Calculated properties

- aqueous [Cd(H2O)7]²⁺, capped trigonal prismatic, singlet: ωB97M-V/SMD//B3LYP-D4 with no outer waters intrinsic atomic orbital partial charge on cadmium 1.61 e, mean net charge per inner-sphere water molecule in the intrinsic atomic orbital basis 0.06 e, highest IAO charge on any H atom 0.429 e